According to r²SCAN+rVV10, niobium disulfide [P-6m2, hexagonal] has a volume of 19.6 Å³ per atom. At the r2SCAN level, Ca3Al2N4 [C2/c, monoclinic] shows a BTE-calculated LTC along the a axis at 300 K using r2SCAN of 5.35 W/(m K), a κ_lat,b (300 K, BTE, r2SCAN) of 5.52 W/(m K), a r2SCAN BTE lattice thermal conductivity along c at 300 K of 6.32 W/(m K), a Λ50 at 300 K (phonon BTE, r2SCAN) of 40.1 nm, an isotopically pure average lattice thermal conductivity at 300 K (r2SCAN, BTE) of 5.78 W/(m K) and a four-phonon scattering fraction for heat-carrying modes at 300 K from the Boltzmann transport equation with r2SCAN of 9.0 %. At the isotropic Eliashberg theory in PBEsol level, MoNiB2 [Pnma, orthorhombic] shows an isotropic Eliashberg Tc of 0.0 K. At the DD-r²SCANH with spin-orbit coupling level, pyrite-type GeN2 shows a theoretical band-gap energy of 4.17 eV.